| Compound | Symmetry | System | Method | Remark | Result |
|---|---|---|---|---|---|
| trigonal tantalum hemicarbide | P-3m1, no. 164 | Cl trapped at a vacancy of Ta, Cl coordinated by 3 Ta and 3 C, vacancy formation energy included, Cl from HCl releasing H2, removed Ta referenced to elemental Ta | r2SCAN+rVV10 on rescaled r2SCAN geometries | not checked against measurements | solution energy E_sol excluding zero-point energy 4.97 eV; solution energy with zero-point vibrational energy (ZPVE) evaluated at the r2SCAN level 4.98 eV |
| reaction Ni(Me-amd)2* + H* → Ni(Me-amd)* + HMe-amd* on Al-terminated NiAl(100) | - | HMe-amd: N,N'-dimethylacetamidine, Me-amd: N,N'-dimethylacetamidinate | r2SCAN+rVV10//rev-vdW-DF2 | the same calculation in rev-vdW-DF2 missed its lab check; a lower path, on which other bonds change too, may exist; the barrier may be far too high, as the path may not begin at the reactant's lowest pose | transition-state energy relative to the separately adsorbed reactants 1.57 eV |